HgTl2SiSe4 (I-42m, No. 121) by DD-RSH-CAM -> computed widest gap near the Fermi level 1.508 eV, computed gap between filled and empty levels 1.508 eV
rubidium sodium copper arsenide RbNaCuAs (P21/m, No. 11), neutral Cu-on-As antisite, 32-atom supercell by r2SCAN meta-GGA -> computed widest gap near the Fermi level 0.335 eV, computed gap between filled and empty levels 0.335 eV
Fe2Co2Al (R-3m), (10-11) surface, 9.9 Å film by r2SCAN meta-GGA -> net moment 1.78 μB/atom
tungsten arsenide WAs2 (C2/m, No. 12), Ga substitutional on W, 1 of 12 replaced by HSE06 hybrid DFT -> density of states within about 0.4 eV of the Fermi level 0.321 states/eV per atom
Ag2Cs3Cl3IBr (I-4m2, No. 119) by DFT (PBEsol) -> mean electron mass 0.36 m_e
lanthanum boride La3B4 (Immm, No. 71), neutral B-site vacancy (site 2 of 2), 35-atom supercell by HSE06 hybrid DFT -> density of states within about 0.4 eV of the Fermi level 0.533 states/eV per atom
Cu-Zn-Al compound Cu4ZnAl3 (Pmma, No. 51) by r2SCAN meta-GGA -> density of states within about 0.4 eV of the Fermi level 0.187 states/eV per atom
W-Ni-Pt compound W2Ni5Pt (C2, No. 5), middle pair by HSE06 hybrid DFT (remark: doubtful: the average over energy may be far from the value at the Fermi level itself, and can even change the other way) -> density of states within about 0.4 eV of the Fermi level 0.291 states/eV per atom
Mg3ZnGa4 (Immm), (100) surface, 7.5 Å film by r2SCAN+SOC -> computed band gap 0.00 eV
magnesium oxide MgO, Ga substitutional on Mg, 1 of 16 replaced by r2SCAN meta-GGA -> net spin moment of the cell 0.968 μB, largest spin moment on one atom 0.400 μB
Al2BAs3 (I-4m2), (100) surface, 3.8 Å film by N12-SX -> computed band gap 1.87 eV
YSc2H3I6 (Cm) by r2SCAN+D3(BJ) -> volume 24.7 Å³/atom
fluorite CaF2, Zr substitutional on Ca, 1 of 8 replaced by r2SCAN meta-GGA -> net spin moment of the cell 2 μB
Nb3HfC2N2(010) surface (Cm, No. 8), thickness t = 4.6 Å by DFT (PBEsol) -> work function 3.88 eV
platinum nickel silicide Pt6Ni5Si (Cmmm, No. 65), (010) facet, thickness t = 11.5 Å by r2SCAN meta-GGA -> density of states within about 0.2 eV of the Fermi level 0.962 states/eV per atom, spin polarisation near the Fermi level -61.11 %, largest spin moment on one atom 1.081 μB
Hf3PtAl3Ge2 (P-62m), (10-10) surface, 5.9 Å film by r2SCAN+SOC (remark: doubtful: it includes the strain energy of another functional's geometry) -> surface energy 1.40 J/m2